Crystal	Space group	System	Method	Remark	Result
Mg2Pd5Ag3Au2	Cm, No. 8	-	r²SCAN	-	density of states within about 0.4 eV of the Fermi level 0.335 states/eV per atom; energy of mixing from Mg2Pd5Au5 and Mg2Pd5Ag5 in the C2/m structure -16.73 meV/atom
Nb12MoAl3	Pmmm	neutral Al vacancy (site 1 of 2), 32-atom cell	r²SCAN	-	density of states within about 0.4 eV of the Fermi level 1.000 states/eV per atom
L10 AuCu	-	chromium on the copper site, 1/16 substitution	r2SCAN+rVV10	-	density of states within about 0.4 eV of the Fermi level 0.301 states/eV per atom; spin polarisation near the Fermi level 1.82 %; net spin moment of the cell 4.046 μB; largest spin moment on one atom 3.749 μB
Ca3W2N6	I4/mmm, No. 139	-	r²SCAN	-	density of states within about 0.4 eV of the Fermi level 0.078 states/eV per atom
MoSi7C8	I-4m2, No. 119	gallium on the silicon site (site 2 of 2), 1/14 substitution	LDA	-	density of states within about 0.4 eV of the Fermi level 0.221 states/eV per atom; net spin moment of the cell 0.003 μB; largest spin moment on one atom 0.003 μB
Cr5Ir	P4/mmm, No. 123	gold on the iridium site, 1/4 substitution	r²SCAN	doubtful	density of states within about 0.4 eV of the Fermi level 0.562 states/eV per atom; spin polarisation near the Fermi level 65.10 %; net spin moment of the cell 13.68 μB; largest spin moment on one atom 2.840 μB
Ta5Ni	Cmmm, No. 65	-	r²SCAN	-	density of states within about 0.4 eV of the Fermi level 1.015 states/eV per atom
Mg2Pd3Bi	C2/m, No. 12	-	r²SCAN	-	density of states within about 0.4 eV of the Fermi level 0.326 states/eV per atom
Fe2P-type Pd2Ge	-	silver on the palladium site (11-fold site), 8.33% Ag-doped	optB88-vdW	-	density of states within about 0.4 eV of the Fermi level 0.198 states/eV per atom
VCo2Si3	R3m, No. 160	-	LDA	-	density of states within about 0.4 eV of the Fermi level 0.492 states/eV per atom
Sr4PdZn3	Pmm2, No. 25	neutral native zinc interstitial, periodic cell with 32 atoms	rMS-RPBEl	-	density of states within about 0.4 eV of the Fermi level 0.650 states/eV per atom
Y3NiZn2Al3	P-62m	neutral He interstitial, 27-atom cell	PBEsol	-	density of states within about 0.4 eV of the Fermi level 0.609 states/eV per atom